DFT results

formula	space group	case	theory	remark	result
Al6N5P	P31m	-	LAK	-	volume 12 Å³/atom
L21 AlCo2Mn	-	-	vdW-DF-C09	doubtful: the average over energy may be far from the value at the Fermi level itself, and can even change the other way	density of states within about 0.2 eV of the Fermi level 0.529 states/eV per atom
Cd2Mg2SSe3	P3m1	-	PBEsol	doubtful	static dielectric constant 9
InGa2Al2N5	R3m	-	optB88-vdW	doubtful: it includes the strain energy of another functional's geometry	formation energy -1.0 eV/atom
CaLaAgSe3	P21/m	-	r2SCAN	without LO-TO splitting	highest zone-center phonon 214 cm-1
BiNaO6Sc2	R3	P = 8 GPa	PBEsol	-	static dielectric constant 14
FeIr2Ta	I-4m2	-	PET-OMat-S (machine-learned potential)	not the ground state; without LO-TO splitting	highest zone-center phonon 200 cm-1
AuTaZn2	Fm-3m	-	SCAN+rVV10	-	formation energy 0.1 eV/atom
VO2At	Cmcm	on the lattice of TaO2At	rVV10	-	mean distance to the nearest neighbour 2.170 Å; mean distance from the V site to its 5 nearest neighbours 1.957 Å
Ba4Hg2BiAsSb2	Pm	-	HSE06	-	shear modulus (Hill average) 12.09 GPa; Young's modulus (Hill average) 31.91 GPa; highest zone-centre vibration of the computed cell 159.8 cm⁻¹; Poisson's ratio (Hill average) 0.320; longitudinal speed of sound in a polycrystal 2.616 km/s; transverse speed of sound in a polycrystal 1.347 km/s
YZr3	P4/mmm	-	PET-OMat-S (machine-learned potential)	-	formation energy 0.1 eV/atom
CaFH3K2	Immm	biaxially strained by -1% in the (001) plane	PET-MAD-S 1.6 (machine-learned potential)	-	volume 19 Å³/atom